We ran PBEsol on a neutral B interstitial in fcc Ni (27-atom cell) and found that its N(E) within ~0.4 eV of EF is 1.484 states/eV per atom, its spin polarization ratio near the Fermi energy is -57.03 %, its net spin magnetic moment per cell is 13.66 μB and its highest spin magnetic moment among all atomic sites is 0.609 μB.
When a neutral Si-site vacancy (site 4 of 10) in SnGe3Si10 [R3m] (42-atom cell) is calculated with HSEsol, the N(E) within ~0.4 eV of EF is 0.115 states/eV per atom.
We ran HSE06 on a neutral Au-site vacancy in TiAuZnGa [Pmmm] (32-atom cell) and found that its N(E) within ~0.4 eV of EF is 0.482 states/eV per atom.
We ran HSE06 on a neutral Cu vacancy (9-fold site) in Sr5Cu3 [Fmmm] (32-atom cell) and found that its N(E) within ~0.4 eV of EF is 0.616 states/eV per atom.
We ran r2SCAN on SrCoSeO6 [P312] (remark: doubtful: the run may have ended in a false, metastable or unconverged electronic or spin state) and found that its N(E) within ~0.4 eV of EF is 0.313 states/eV per atom and its spin polarization ratio near the Fermi energy is -95.01 %.
We ran BEEF-vdW on CaZn4Ge3 [P4/mmm] and found that its N(E) within ~0.4 eV of EF is 0.201 states/eV per atom.
When In on the Si site (site 4 of 7) in GeSi7C7Sn [P3m1] (1 in 21) is calculated with PBEsol, the N(E) within ~0.4 eV of EF is 0.094 states/eV per atom.
We ran vdW-DF2 on Pb on the Sn site in SnZrNb2S8 [P3m1] (1 in 4) and found that its N(E) within ~0.4 eV of EF is 0.375 states/eV per atom.
We ran r²SCAN+SOC on Ge on the Ga site (site 2 of 6) in Ga6PSb5 [Pm] (1 in 12) and found that its N(E) within ~0.4 eV of EF is 0.079 states/eV per atom.
When a neutral Sr interstitial in Sr2In2Al [C2/m] (30-atom cell) is calculated with PBEsol, the N(E) within ~0.4 eV of EF is 0.446 states/eV per atom.
When a neutral C-site vacancy (site 3 of 3) in TiTa3Nb2C3 [P3m1] (36-atom cell) is calculated with r²SCAN+D3(BJ)-ATM, the N(E) within ~0.4 eV of EF is 0.466 states/eV per atom.
When Pb on the Ga site in Sc4Ru2NiGa [R-3m] (1 in 4) is calculated with PBEsol, the N(E) within ~0.4 eV of EF is 0.560 states/eV per atom.
When NbRh7 [Fm-3m] is calculated with HLE17, the N(E) within ~0.4 eV of EF is 1.225 states/eV per atom.
We ran SG4 on a neutral Co vacancy in Ru2RhCoAl4 [R-3m] (32-atom cell) and found that its N(E) within ~0.4 eV of EF is 0.505 states/eV per atom.
We ran PBEsol on a neutral Ti-site vacancy in Ti2Rh6B [Fm-3m] (36-atom cell) and found that its N(E) within ~0.4 eV of EF is 0.623 states/eV per atom.
We ran vdW-DF-cx on Sn substituting for Al in Ca2MnAlO5 [Cm] (1 in 4) and found that its N(E) within ~0.4 eV of EF is 0.076 states/eV per atom, its spin polarization ratio near the Fermi energy is 9.75 %, its net spin magnetic moment per cell is 16.91 μB and its highest spin magnetic moment among all atomic sites is 3.678 μB.
We ran HSE06 on Pb on the Bi site in Sr2In2Bi2As [C2/m] (1 in 8) and found that its N(E) within ~0.4 eV of EF is 0.276 states/eV per atom.
When a neutral In-site vacancy (site 2 of 5) in ordered In2.5Ga0.5N2As [Cm] (24-atom cell) is calculated with HSE06, the N(E) within ~0.4 eV of EF is 0.143 states/eV per atom.
When a neutral Sc-site vacancy (8-fold site) in Sc4IrPt2Zn [R-3m] (32-atom cell) is calculated with EV93, the N(E) within ~0.4 eV of EF is 0.514 states/eV per atom.
When Y on the Ir site (site 2 of 2) in FeIr3 [P4/mmm] (1 in 24) is calculated with r2SCAN, the N(E) within ~0.4 eV of EF is 0.892 states/eV per atom and the highest spin magnetic moment among all atomic sites is 3.120 μB.
When In5GaP2Sb4 [Cm] is calculated with PBEsol (remark: doubtful: it relaxed to a cell whose proportions differ from the given one's by over 8%), the N(E) within ~0.4 eV of EF is 0.066 states/eV per atom.
When hexagonal PdTe is calculated with PBEsol, the N(E) within ~0.4 eV of EF is 0.510 states/eV per atom.
When a neutral Al-on-As antisite defect in Ti6AlAs2 [P31m] (27-atom cell) is calculated with optB88-vdW, the N(E) within ~0.4 eV of EF is 0.836 states/eV per atom.
We ran r2SCAN on Pd6MnCoPt2Ni14 [Fmm2] and found that its N(E) within ~0.4 eV of EF is 1.033 states/eV per atom, its spin polarization ratio near the Fermi energy is -70.26 %, its highest spin magnetic moment among all atomic sites is 3.921 μB and its alloy formation enthalpy from the Pmm2 parent compounds Pd3CoPtNi7 and Pd3MnPtNi7 is -0.206 meV/atom.
We ran r2SCAN on a neutral In-site vacancy (5-fold site) in CaPd2In7 [I4/mmm] (30-atom cell) and found that its N(E) within ~0.4 eV of EF is 0.390 states/eV per atom.
We ran PBEsol on a neutral Ga-site vacancy in Zr2PtGa3 [P63/mmc] (36-atom cell) and found that its N(E) within ~0.4 eV of EF is 0.816 states/eV per atom.
We ran PBEsol on NbTi5O12 [C2/m] and found that its N(E) within ~0.4 eV of EF is 0.433 states/eV per atom.
We ran PBEsol on a neutral Zr-site vacancy in ZrTaNb2 [P4/mmm] (32-atom cell) and found that its N(E) within ~0.4 eV of EF is 1.353 states/eV per atom.
When a neutral Pt-site vacancy in V6PtGa [Pm-3] (32-atom cell) is calculated with HSE06, the N(E) within ~0.4 eV of EF is 0.870 states/eV per atom.
We ran r2SCAN on Se on the B site in NbB2 [P-3m1] (1 in 36) and found that its N(E) within ~0.4 eV of EF is 0.376 states/eV per atom.
When Co on the Rh site in HfRhNi2 [P4/mmm] (1 in 8) is calculated with N12, the N(E) within ~0.4 eV of EF is 0.884 states/eV per atom, the spin polarization ratio near the Fermi energy is -12.55 %, the net spin magnetic moment per cell is 2.487 μB and the highest spin magnetic moment among all atomic sites is 0.708 μB.
When ordered HfTa2.5Nb0.5C3 [R3m] (far pair) is calculated with PBEsol, the N(E) within ~0.4 eV of EF is 0.421 states/eV per atom and the pairwise interaction energy ΔE_int (positive = repulsive) is -0.022 eV.